Calculated properties

* Sr₄CdS₅ [I4/m]: PET-MAD-S 1.6 (machine-learned potential) frequency of the lowest Γ-point optical mode (negative values denote imaginary frequencies) -55.92 cm^-1
* Pb₂Zn₃SeTe₄ [Immm]: SevenNet-0 (machine-learned potential) frequency of the lowest Γ-point optical mode (negative values denote imaginary frequencies) -102.6 cm^-1
* Ca5CrNi2O8 [P4/mmm]: PBEsol frequency of the lowest Γ-point optical mode (negative values denote imaginary frequencies) -189.4 cm^-1
* ordered Sc₀.₂₅In₀.₂₅Al₀.₅N [P4/mmm]: PBEsol frequency of the lowest Γ-point optical mode (negative values denote imaginary frequencies) 74.48 cm^-1
* Pb4CGe3 [P3m1]: SevenNet-l3i5 (machine-learned potential) (remark: doubtful: it relaxed to a cell whose proportions differ from the given one's by over 8%) frequency of the lowest Γ-point optical mode (negative values denote imaginary frequencies) 15.14 cm^-1
* CdAl2SiO6 [R3]: MACE-MPA-0 (machine-learned potential) frequency of the lowest Γ-point optical mode (negative values denote imaginary frequencies) 94.29 cm^-1
* NdIrAs [I41md]: SevenNet-l3i5 (machine-learned potential) frequency of the lowest Γ-point optical mode (negative values denote imaginary frequencies) 40.69 cm^-1
* K₂Te₅ [C2/m]: MACE-MPA-0 (machine-learned potential) frequency of the lowest Γ-point optical mode (negative values denote imaginary frequencies) 28.35 cm^-1
* UNi₂P₂ [P4/nmm]: MACE-MPA-0 (machine-learned potential) frequency of the lowest Γ-point optical mode (negative values denote imaginary frequencies) 56.07 cm^-1
* ordered NaSi₀.₇₅Ge₀.₂₅ [Pmm2]: PET-OMAD-S (machine-learned potential) frequency of the lowest Γ-point optical mode (negative values denote imaginary frequencies) 49.13 cm^-1
* Co4LiIn3 [P4/mmm]: PBEsol frequency of the lowest Γ-point optical mode (negative values denote imaginary frequencies) 72.51 cm^-1
* CaGaAsO [P63mc]: SevenNet-l3i5 (machine-learned potential) frequency of the lowest Γ-point optical mode (negative values denote imaginary frequencies) 48.81 cm^-1
* Y₄SeS₂ [R3̄m]: MACE-MPA-0 (machine-learned potential) frequency of the lowest Γ-point optical mode (negative values denote imaginary frequencies) 59.21 cm^-1
* AuBiOSe [P4/nmm]: SevenNet-l3i5 (machine-learned potential) frequency of the lowest Γ-point optical mode (negative values denote imaginary frequencies) -89.06 cm^-1
* CrV₃P₄ [Pm]: PET-OMat-S (machine-learned potential) frequency of the lowest Γ-point optical mode (negative values denote imaginary frequencies) 183.0 cm^-1
* Sr₄PbSe₅ [I4/mmm]: SevenNet-l3i5 (machine-learned potential) frequency of the lowest Γ-point optical mode (negative values denote imaginary frequencies) 27.75 cm^-1